Calculated properties

Task: estimate the r2SCAN result for a (110)-oriented Ru2HfGe surface (space group Fm-3m, no. 225) (8.8 Å film).
Answer: E_vac − EF 4.18 eV

Q: What does PBEsol give for a (100)-oriented Cu3LaP2 surface (space group C2/m, no. 12) (13.2 Å film)?
A: The E_vac − EF is 3.50 eV.

Q: What does rev-vdW-DF2 give for a (0001)-oriented Al3Rh surface (space group P63/mmc, no. 194) (11.6 Å film)?
A: The E_vac − EF is 3.99 eV.

Q: What does LDA give for Pb substituting for Bi in a sheet of SiBiTe3 (1 in 6)?
A: The E_vac − EF is 5.42 eV.

Task: estimate the LDA result for the (010) surface of Ti4MoBi (space group C2/m) (3.4 Å film).
Answer: E_vac − EF 3.69 eV

Q: What does PBEsol give for a (100)-oriented CoNb8 surface (space group I4/mmm, no. 139) (9.6 Å film)?
A: The E_vac − EF is 3.83 eV.

Q: What does HSE06 give for a (0001)-oriented Ta3Se4 surface (space group P63/m, no. 176) (8.5 Å film)?
A: The E_vac − EF is 4.26 eV.

Q: What does PBEsol give for a (0001)-oriented Ni2Fe2Mn surface (space group R-3m, no. 166) (8.0 Å film)?
A: The E_vac − EF is 4.71 eV.

Q: What does HSE06 give for the (010) surface of Ag5BiTe6 (space group C2/m) (18.6 Å film)?
A: The E_vac − EF is 5.00 eV.

Task: estimate the HSE06 result for a (110)-oriented Ga2Ag3Au8 surface (space group Cmmm, no. 65) (7.0 Å film) (remark: doubtful).
Answer: E_vac − EF 4.61 eV

Q: What does HSE06 give for the (10-10) surface of ScCuGe (space group P-62m) (11.1 Å film)?
A: The E_vac − EF is 3.02 eV.

Q: What does r2SCAN give for a (010)-oriented Zn6HfSc5 surface (space group Cmmm, no. 65) (20.9 Å film)?
A: The E_vac − EF is 3.88 eV.

Task: estimate the r2SCAN result for a (10-10)-oriented NiRu5 surface (space group R32, no. 155) (8.0 Å film).
Answer: E_vac − EF 4.48 eV

Task: estimate the r2SCAN result for the (110) surface of HfTiMoCu (space group P4mm) (9.1 Å film).
Answer: E_vac − EF 4.39 eV

Task: estimate the HISS result for a (101)-oriented film of InAg2 (about 8 Å thick ({610} on the underlying cubic axes), with Sn for the outermost In).
Answer: E_vac − EF 4.47 eV

Task: estimate the r2SCAN+SOC result for the (110) surface of Ta5Nb4Ru (space group P4/mmm) (9.1 Å film).
Answer: E_vac − EF 4.60 eV

Task: estimate the v2-sregTM result for a (100)-oriented BiPd2Ca2 surface (space group P4/mbm, no. 127) (11.6 Å film).
Answer: E_vac − EF 3.00 eV

Q: What does HSE06 give for a (10-10)-oriented film of Ti2WO6 (about 13 Å thick (on the ordered crystal's own axes), with V for the outermost Ti)?
A: The E_vac − EF is 3.22 eV.

Task: estimate the r2SCAN result for a (100) film of Co3Ga (about 7 Å thick, with Al for the outermost Ga) (remark: doubtful).
Answer: E_vac − EF 4.49 eV

Q: What does r2SCAN+SOC give for a (110)-oriented Zn3AuPt2 surface (space group P4/mmm, no. 123) (8.0 Å film)?
A: The E_vac − EF is 4.83 eV.

Q: What does r2SCAN give for a (100)-oriented film of MnMgGe (about 8 Å thick) (remark: doubtful)?
A: The E_vac − EF is 4.11 eV.

Task: estimate the N12 result for a (100)-oriented Ir2Mg2Sr surface (space group I4/mmm, no. 139) (8.7 Å film).
Answer: E_vac − EF 3.43 eV

Q: What does optPBE-vdW give for the (001) surface of W3GaAl3Ge2 (space group C2) (6.7 Å film)?
A: The E_vac − EF is 4.42 eV.

Task: estimate the r2SCAN result for a (010)-oriented film of CdTlSb (about 10 Å thick, with Hg for the outermost Tl).
Answer: E_vac − EF 4.57 eV

Task: estimate the WC result for the (0001) surface of Pt3In (space group P63/mmc) (9.2 Å film).
Answer: E_vac − EF 5.26 eV

Q: What does HISS give for the (010) surface of RhNi3Si2 (space group Pmc21) (6.9 Å film) (remark: doubtful)?
A: The E_vac − EF is 4.68 eV.

Task: estimate the PBEsol result for a (101)-oriented Co4LaCaGe4 surface (space group P4/mmm, no. 123) (3.7 Å film).
Answer: E_vac − EF 4.59 eV

Task: estimate the MS0 result for a (11-20)-oriented Zr2C surface (space group R-3m, no. 166) (5.0 Å film).
Answer: E_vac − EF 3.08 eV

Q: What does PBEsol give for a (100)-oriented Hf3C2O surface (space group C2/m, no. 12) (9.7 Å film)?
A: The E_vac − EF is 2.90 eV.

Task: estimate the PBEsol result for a (100)-oriented Nb3Si2 surface (space group P4/mbm, no. 127) (13.4 Å film).
Answer: E_vac − EF 4.33 eV

Task: estimate the PBEsol result for a (100)-oriented PdTa3 surface (space group Cmmm, no. 65) (5.2 Å film).
Answer: E_vac − EF 4.04 eV

Q: What does PBEsol give for the (101) surface of Sc3RhAu2 (space group P4/mmm) (9.4 Å film)?
A: The E_vac − EF is 3.56 eV.